Formula & Symmetry & Theory & Result \\
\hline
monoclinic Tl$_2$B$_2$Se$_7$ & C2/c & r²SCAN & computed band gap 1.60 eV \\
Y2FeGe4 & P21 & r²SCAN & maximum on-site magnetic moment 2.16 μ_B; magnetization 0.00 T; abs((N_↑ − N_↓)/(N_↑ + N_↓)) at E$_F$ 0.00 %; magnetic energy difference ΔE = E$_{other}$ − E$_{FM}$ (lowest-energy other order) -29 meV per magnetic atom \\